formula; space group; theory; remark; energy of mixing ΔE_mix (reference states: ZnTe and CdTe, both in space group P63mc) [meV atom⁻¹]
orthorhombic ZnCd2Te3; No. 36; HISS+SOC; doubtful: it includes the strain energy of another functional's geometry; 3.571
trigonal Zn5CdTe6; No. 157; LAK; doubtful: it includes the strain energy of another functional's geometry; 5.416